Computed values

CsK(BH4)2 (space group R-3m) | r²SCAN | conduction-band effective mass parallel to the ab plane 0.62 m0 | c-axis electron effective mass 0.68 m0
K2TcN3 (space group Cmcm) | r²SCAN | closest Tc–N contact distance 1.73 Å | closest K–N contact distance 2.75 Å
Hf3Pd4Si4 (space group Immm) | r²SCAN | ΔEf -0.9 eV atom⁻¹
SrRhSi (space group P4/nmm) | r2SCAN+rVV10 | ΔEf -0.8 eV atom⁻¹